First-principles data

| compound | system | method | remark | energy relative to its polar form at -2 V/nm [meV per 10-atom cell] | energy relative to its polar form at -1 V/nm [meV per 10-atom cell] | energy relative to its polar form at -0.4 V/nm [meV per 10-atom cell] | energy relative to its polar form at 0 V/nm [meV per 10-atom cell] | energy relative to its polar form at 0.4 V/nm [meV per 10-atom cell] | energy relative to its polar form at 1 V/nm [meV per 10-atom cell] |
|---|---|---|---|---|---|---|---|---|---|
| a CuInP2S6-type monolayer of AgBiP2Se6 at the transition state of uniform reversal with its dipole like the polar form's | the polar form is taken with its dipole pointing up, in an applied vertical field D/ε0, positive upward, atoms held fixed | r2SCAN+rVV10 | not checked against measurements | -1.65 | -0.26 | 0.56 | 1.11 | 1.64 | 2.44 |